* 20 um 4H-BP (dopant conc. 7E+15 cm-3): VASP (PBE) (remark: an upper limit) log₁₀ tunnelling current density at breakdown -20 A/cm²
* 1-micron Al3InP4 layer with 3E16/cm³ doping: VASP (PBE) (remark: an upper limit) log₁₀ tunnelling current density at breakdown -20 A/cm²
* 7 µm thick 4H-SiC layer with a doping concentration of 1 × 10¹⁶ cm⁻³: VASP (mBJ) (remark: an upper limit) log₁₀ tunnelling current density at breakdown -20 A/cm²
* 3C-C (thickness 32 µm, doping 2e15 cm⁻³): Quantum ESPRESSO (PBE) (remark: an upper limit) log₁₀ tunnelling current density at breakdown -20 A/cm²